We ran DFT (r2SCAN) on an O vacancy with added NH near the interface of amorphous HfO2 on amorphous In2O3 (2.4 Å into the amorphous In2O3 from interface 1) (remark: one site in one model; a metastable level in HSE06; the glass itself may hold the carrier; the passivant doesn't stay bonded at the defect; includes a wider rearrangement of the stack; the same calculation in HSE06 missed its lab check) and found that its transition level above valence band of amorphous In2O3 (+4/+3) is 0.67 eV.